Computed values

| Crystal | Case | Method | Remark | Result |
|---|---|---|---|---|
| gaseous Ir(acac)(CO) | name: (acetylacetonato)(carbonyl)iridium | ωB97M-V//ωB97X-D3(BJ) | - | contribution of iridium 5d atomic orbitals to the molecular orbital that loses an electron on vertical ionization 76 %; contribution of iridium 6s atomic orbitals to the molecular orbital that loses an electron on vertical ionization 21 %; rms radius of the orbital vacated by ionization without geometry relaxation 1.3 Å |
| Cd diffusion along the Σ9 (221)[1-10] symmetric tilt grain boundary in fcc Cu | - | GGA-PBEsol | the same calculation in r2SCAN missed its lab check | ΔE_seg (reference: most stable solute site in bulk Cu, negative = segregation favored) -0.40 eV |
| dried amorphous SiO2, with strained, exposed Si and 1.4 free OH per nm² | Br atom (bonded to Hf; one of 4 alike) of intact adsorbed HfBr4, coverage 0.69 per nm² | HSE06 ΔSCF on r²SCAN+rVV10 geometries | not checked against measurements; one small patch, and a learned potential made the glass; the surface is metastable, as it has a lower form; at best metastable, as a reacted form is lower | Br 3d5/2 binding energy shift relative to Br bonded to Hf in gas-phase HfBr4 -1.06 eV |
| isolated system of one neutral krypton atom and one neutral gold atom | lowest state found, V(r)/(Z_1Z_2e²/4πε_0r) | scalar-relativistic r²SCAN | not checked against measurements | screening function at an interatomic distance of 0.35 Å 0.0829; screening function at an interatomic distance of 0.4 Å 0.0654; screening function at an interatomic distance of 0.45 Å 0.0518; screening function at an interatomic distance of 0.5 Å 0.0409; screening function at an interatomic distance of 0.6 Å 0.0262; screening function at an interatomic distance of 0.7 Å 0.0177 |